- dittmarite-type KNiPO4·H2O, (110) slab, terminated by H (out of KH) over O, H, O, K (out of KH) and Ni: r2SCAN+U surface energy γ 0.6 J/m²
- epsilon1-tricopper germanide in Pmmn, (010) slab, terminated by half a plane of Cu over CuGe: r²SCAN surface energy γ 1.3 J/m²
- Ca5Bi3O in I4/mcm, (101) slab, terminated by half a plane of Ca over Bi: r2SCAN+rVV10 surface energy γ 0.7 J/m²
- AgCd2GaS4 in I-42m, (101) slab, terminated by half a plane of Ag over S: r²SCAN surface energy γ 0.5 J/m²
- Sc2(SeO3)(SeO4)(TeO3) in P21/c, (10-1) surface, ending in half a plane of O over O, O, half a plane of O, 2 O, SeTe, O, Sc2O2, Se2O2, Sc2O2, O, SeTe, 2 O and 2 O: r²SCAN surface energy γ 0.5 J/m²
- bonaccordite (Ni2FeO2(BO3)), (111) slab, terminated by FeO (out of FeO2B) over O, OB (out of FeO2B) and Ni2O4: r2SCAN+U surface energy γ 1.4 J/m²
- SrTiO3 in R-3c, (10-14) surface, ending in O over SrTiO: r²SCAN surface energy γ 1.2 J/m²
- YSc5N6 in C2/m, (111) slab, terminated by Sc2N2 over YScN2: r²SCAN surface energy γ 2.0 J/m²